Task: estimate the r²SCAN result for the (312) surface of Zr2Si (I4/mcm).
Answer: surface energy 2.13 J/m²

Task: estimate the r²SCAN result for the (211) facet of GaZn<sub>2</sub>Ca (Pnma, No. 62) (remark: perhaps lowered by a distortion).
Answer: surface energy 0.95 J/m²

Q: What does r2SCAN+rVV10 give for GaIn<sub>2</sub>Sb<sub>3</sub> (I-4m2, No. 119)?
A: The shear modulus is 25 GPa and the Young's modulus is 65 GPa.

Q: What does r²SCAN give for LiSc4Pt3 (I4/mmm)?
A: The magnetic moment is 0.00 μB per atom.

Task: estimate the r²SCAN result for HfTa2N (P4/nmm).
Answer: density 15.23 g/cm³, energy above competing phases 54 meV/atom, cohesive energy 7.68 eV/atom and states at Fermi level 0.58 per eV per atom

Q: What does PBEsol give for TcZr<sub>31</sub>N<sub>32</sub> (Pm-3m, No. 221)?
A: The formation energy is -1.86 eV per atom.

Q: What does r²SCAN give for InAu<sub>5</sub>Cu<sub>2</sub> (P4/mmm, No. 123)?
A: The shear modulus is 15 GPa and the Young's modulus is 44 GPa.

Task: estimate the HSE06 result for SnTiO<sub>4</sub> (I4<sub>1</sub>md, No. 109).
Answer: magnetic moment 0.00 μB per atom

Q: What does DD-RSH-CAM, as a correction to r2SCAN+rVV10 give for the (0001) facet of InSiSe<sub>3</sub> (P-31m, No. 162)?
A: The electron affinity by DD-RSH-CAM is 4.65 eV and the ionisation energy by DD-RSH-CAM at the most stable face is 6.39 eV.

Task: estimate the LDA result for the (0001) facet of Be<sub>3</sub>Ta (R-3m, No. 166).
Answer: surface energy 3.02 J/m²

Task: estimate the HSE06 result for layered lithium trititanate.
Answer: volume 10.8 Å³ per atom

Q: What does r²SCAN give for Re3Fe2Si3 (P63/mcm)?
A: The largest atomic moment is 2.14 μB, the magnetisation is 0.00 T, the size of the spin polarisation at Fermi level is 0.00 % and the lead of parallel spins over the best other order is -116 meV per magnetic atom.

Task: estimate the vdW-DF3-opt2 result for InGeSe<sub>3</sub> (P-31m, No. 162).
Answer: volume 25.6 Å³ per atom

Task: estimate the HSE06 result for corundum-type Ta<sub>2</sub>Mg<sub>4</sub>O<sub>9</sub> (P-3c1, No. 165).
Answer: calculated band gap 5.98 eV

Task: estimate the a hydrogen-like model (on r2SCAN's band mass) result for interstitial Li in SnGeO4 (Cmmm) (remark: a hydrogen-like estimate).
Answer: defect's donor level, below the conduction-band bottom 0.02 eV and defect's deepest level, from the nearer band edge 0.02 eV

Task: estimate the HSE06 result for ilmenite-type ZnGeO3 (R-3).
Answer: calculated least direct gap 4.56 eV and calculated band gap with spin-orbit coupling 4.37 eV

Q: What does r²SCAN give for Th<sub>2</sub>HTe<sub>3</sub> (Pnma, No. 62)?
A: The magnetic moment is 0.00 μB per atom.

Q: What does r2SCAN+rVV10 give for the (001) facet of arsenic telluride (P2<sub>1</sub>/m, No. 11)?
A: The ionization energy is 4.98 eV.

Task: estimate the rev-vdW-DF2 result for Ga<sub>2</sub>SeS (P-3m1, No. 164).
Answer: density 4.42 g/cm³ and energy above competing phases 11 meV/atom

Task: estimate the DD-r2SCANH with spin-orbit coupling result for lutetium oxyiodide (P4/nmm, No. 129).
Answer: calculated band gap 4.78 eV

Q: What does r²SCAN give for Ag<sub>2</sub>Pd<sub>3</sub> (R-3m, No. 166)?
A: The bulk modulus is 148 GPa.

Q: What does HSE06 with spin-orbit coupling give for Bi<sub>2</sub>Au<sub>2</sub>Ca<sub>3</sub> (Immm, No. 71)?
A: The calculated band gap is 0.00 eV.

Q: What does PBE0 give for zircon-type neodymium chromate(V)?
A: The density is 5.05 g/cm³ and the energy above competing phases is -30 meV/atom.

Task: estimate the HSE06 result for Ga<sub>9</sub>ZnAs<sub>9</sub>S (R3m, No. 160).
Answer: calculated band gap 1.23 eV